Simulation summary

RbCuH2 (Fddd) by r2SCAN + SOC → valence-band spin splitting Δ$_v$ 0.00 meV, linear spin-splitting coefficient for holes 0.00 eV Å, SOC-induced conduction-band spin splitting 0.00 meV, spin-splitting coefficient α for conduction electrons 0.00 eV Å
CdInAsS (R3m) by r2SCAN + SOC → valence-band spin splitting Δ$_v$ 0.00 meV, SOC-induced conduction-band spin splitting 0.00 meV, spin-splitting coefficient α for conduction electrons 0.17 eV Å
C10H10N4O2S2 (P-1) by r2SCAN + SOC → valence-band spin splitting Δ$_v$ 0.00 meV, linear spin-splitting coefficient for holes 0.00 eV Å, SOC-induced conduction-band spin splitting 0.00 meV, spin-splitting coefficient α for conduction electrons 0.00 eV Å
C$_9$H$_{12}$N$_4$O$_4$S (P$\bar{1}$) by r2SCAN + SOC → valence-band spin splitting Δ$_v$ 0.00 meV, linear spin-splitting coefficient for holes 0.00 eV Å, SOC-induced conduction-band spin splitting 0.00 meV, spin-splitting coefficient α for conduction electrons 0.00 eV Å
CdRbCsBr₄ (Ama2) by r2SCAN + SOC → valence-band spin splitting Δ$_v$ 0.00 meV, linear spin-splitting coefficient for holes 0.08 eV Å, SOC-induced conduction-band spin splitting 0.00 meV
HgAlTeBr (P3m1) by r2SCAN + SOC → valence-band spin splitting Δ$_v$ 19 meV, SOC-induced conduction-band spin splitting 60 meV, spin-splitting coefficient α for conduction electrons 0.50 eV Å
Bi$_3$GaO$_6$ (Cmc2$_1$) by r2SCAN + SOC → valence-band spin splitting Δ$_v$ 4 meV, SOC-induced conduction-band spin splitting 380 meV
Ac$_2$GeBr$_2$ (P$\bar{3}$m1) by r2SCAN + SOC → valence-band spin splitting Δ$_v$ 0.00 meV, linear spin-splitting coefficient for holes 0.00 eV Å, SOC-induced conduction-band spin splitting 0.00 meV, spin-splitting coefficient α for conduction electrons 0.00 eV Å
BaMgCdF$_6$ (Imma) by r2SCAN + SOC → valence-band spin splitting Δ$_v$ 0.00 meV, linear spin-splitting coefficient for holes 0.00 eV Å, SOC-induced conduction-band spin splitting 0.00 meV, spin-splitting coefficient α for conduction electrons 0.00 eV Å
CsLaTeS (R3m) by r2SCAN + SOC → valence-band spin splitting Δ$_v$ 0.00 meV, SOC-induced conduction-band spin splitting 0.00 meV, spin-splitting coefficient α for conduction electrons 0.06 eV Å
RbCl$_4$F (C2/c) by r2SCAN + SOC → valence-band spin splitting Δ$_v$ 0.00 meV, linear spin-splitting coefficient for holes 0.00 eV Å, SOC-induced conduction-band spin splitting 0.00 meV, spin-splitting coefficient α for conduction electrons 0.00 eV Å
SbS$_2$ (C2/m) by r2SCAN + SOC → valence-band spin splitting Δ$_v$ 0.00 meV, linear spin-splitting coefficient for holes 0.00 eV Å, SOC-induced conduction-band spin splitting 0.00 meV, spin-splitting coefficient α for conduction electrons 0.00 eV Å
ZnTi(SO$_4$)$_3$ (R3c) by r2SCAN + SOC → valence-band spin splitting Δ$_v$ 5 meV, linear spin-splitting coefficient for holes 0.07 eV Å, SOC-induced conduction-band spin splitting 0.00 meV
Ba2ZnSe2F2 (P-4m2) by r2SCAN + SOC → valence-band spin splitting Δ$_v$ 0.00 meV, linear spin-splitting coefficient for holes 0.09 eV Å, SOC-induced conduction-band spin splitting 0.00 meV, spin-splitting coefficient α for conduction electrons 0.10 eV Å
K2GeTe4 (P21/c) by r2SCAN + SOC → valence-band spin splitting Δ$_v$ 0.00 meV, linear spin-splitting coefficient for holes 0.00 eV Å, SOC-induced conduction-band spin splitting 0.00 meV, spin-splitting coefficient α for conduction electrons 0.00 eV Å
C$_9$H$_{12}$N$_4$S$_2$ (Fdd2) by r2SCAN + SOC → valence-band spin splitting Δ$_v$ 0.00 meV, SOC-induced conduction-band spin splitting 0.00 meV
double perovskite Cs$_2$BiCuCl$_6$ by r2SCAN + SOC → valence-band spin splitting Δ$_v$ 0.00 meV, linear spin-splitting coefficient for holes 0.00 eV Å, SOC-induced conduction-band spin splitting 0.00 meV, spin-splitting coefficient α for conduction electrons 0.00 eV Å
Ac2ScGaO6 (Fm-3m) by r2SCAN + SOC → valence-band spin splitting Δ$_v$ 0.00 meV, linear spin-splitting coefficient for holes 0.00 eV Å, SOC-induced conduction-band spin splitting 0.00 meV, spin-splitting coefficient α for conduction electrons 0.00 eV Å
CsPH (P1) by r2SCAN + SOC → valence-band spin splitting Δ$_v$ 3 meV, SOC-induced conduction-band spin splitting 2 meV
Cs$_2$GeS$_3$ (C2/m) by r2SCAN + SOC → valence-band spin splitting Δ$_v$ 0.00 meV, linear spin-splitting coefficient for holes 0.00 eV Å, SOC-induced conduction-band spin splitting 0.00 meV, spin-splitting coefficient α for conduction electrons 0.00 eV Å
LiSrGaP$_2$ (C2/m) by r2SCAN + SOC → valence-band spin splitting Δ$_v$ 0.00 meV, linear spin-splitting coefficient for holes 0.00 eV Å, SOC-induced conduction-band spin splitting 0.00 meV, spin-splitting coefficient α for conduction electrons 0.00 eV Å
Li$_{10}$N$_3$Br (P$\bar{6}$m2) by r2SCAN + SOC → valence-band spin splitting Δ$_v$ 9 meV, SOC-induced conduction-band spin splitting 0.00 meV
RbRhSeS (R3m) by r2SCAN + SOC → valence-band spin splitting Δ$_v$ 29 meV, SOC-induced conduction-band spin splitting 20 meV
C$_3$H$_8$NO$_6$PZn (P2$_1$/c) by r2SCAN + SOC → valence-band spin splitting Δ$_v$ 0.00 meV, linear spin-splitting coefficient for holes 0.00 eV Å, SOC-induced conduction-band spin splitting 0.00 meV, spin-splitting coefficient α for conduction electrons 0.00 eV Å
CaLuCuSeS$_2$ (Cmcm) by r2SCAN + SOC → valence-band spin splitting Δ$_v$ 0.00 meV, linear spin-splitting coefficient for holes 0.00 eV Å, SOC-induced conduction-band spin splitting 0.00 meV, spin-splitting coefficient α for conduction electrons 0.00 eV Å
C$_{15}$H$_{18}$ClNO$_2$ (P$\bar{1}$) by r2SCAN + SOC → valence-band spin splitting Δ$_v$ 0.00 meV, linear spin-splitting coefficient for holes 0.00 eV Å, SOC-induced conduction-band spin splitting 0.00 meV, spin-splitting coefficient α for conduction electrons 0.00 eV Å
Sr$_5$Au$_2$O$_8$ (I4/mmm) by r2SCAN + SOC → valence-band spin splitting Δ$_v$ 0.00 meV, linear spin-splitting coefficient for holes 0.00 eV Å, SOC-induced conduction-band spin splitting 0.00 meV, spin-splitting coefficient α for conduction electrons 0.00 eV Å
gamma-trisilicon tetranitride (Fd$\bar{3}$m) by r2SCAN + SOC → valence-band spin splitting Δ$_v$ 0.00 meV, linear spin-splitting coefficient for holes 0.00 eV Å, conduction-band spin-orbit splitting Δ$_{SO}$ 0.010 eV, SOC-induced conduction-band spin splitting 0.00 meV, spin-splitting coefficient α for conduction electrons 0.00 eV Å
C$_7$H$_{12}$Cl$_6$N$_6$O$_6$ (C2) by r2SCAN + SOC → valence-band spin splitting Δ$_v$ 0.00 meV, SOC-induced conduction-band spin splitting 2 meV
Tl$_3$YI$_6$ (C2) by r2SCAN + SOC → valence-band spin splitting Δ$_v$ 19 meV, linear spin-splitting coefficient for holes 0.28 eV Å, SOC-induced conduction-band spin splitting 0.00 meV, spin-splitting coefficient α for conduction electrons 0.11 eV Å
Cs$_2$NpNb$_3$O$_{12}$ (R$\bar{3}$m) by r2SCAN + SOC → valence-band spin splitting Δ$_v$ 0.00 meV, linear spin-splitting coefficient for holes 0.00 eV Å, SOC-induced conduction-band spin splitting 0.00 meV, spin-splitting coefficient α for conduction electrons 0.00 eV Å
Sc$_2$O(TeO$_3$)$_2$ (C2/c) by r2SCAN + SOC → valence-band spin splitting Δ$_v$ 0.00 meV, linear spin-splitting coefficient for holes 0.00 eV Å, SOC-induced conduction-band spin splitting 0.00 meV, spin-splitting coefficient α for conduction electrons 0.00 eV Å